Calculated properties

[r2SCAN+rVV10] BPTeSe3 (space group #1): ΔHf = 0.01 eV per atom
[DFT-r2SCAN] K2RuNb3O11 (space group P1): theoretical energy band gap = 1.06 eV
[DFT-r2SCAN] germanium (space group #4), (10-1) surface plane: γ_surf = 0.90 J/m²; vs measured: Ge (Fd-3m): surface energy 1.06 J/m² ({111} implied)
[DFT-r2SCAN] ZrNb2N4 (space group #15), spin-unpolarized: average volume per atom = 12.4 Å³ per atom
[r2SCAN+rVV10] Cu3Sb2 (space group #139): total magnetic moment per atom = 0.00 μB/atom
[HSE06+D3] BiCo2GaO5 (space group #14): average volume per atom = 12.9 Å³ per atom
[PBEsol+DMFT at 600 K, paramagnetic] KSr2RuNb2O9 (space group #10), double counting: following, bands: pbesol, kelvin: 600: band gap of the paramagnetic state from DMFT = 0.0 eV, largest persistent on-site moment along one axis in the paramagnetic DMFT solution = 0.48 Bohr magnetons, largest unscreened (instantaneous) local moment along one axis within DMFT = 1.38 Bohr magnetons
[DFT-PBEsol] NiPd3Cu2 (space group #123) (remark: the magnetic order is undecided): maximum local magnetic moment = 0.80 Bohr magnetons, Js = 0.19 T, Fermi-level spin polarization magnitude = 57 %, energetic preference for ferromagnetism over the lowest-lying alternative ordering = 0.0 meV per magnetic atom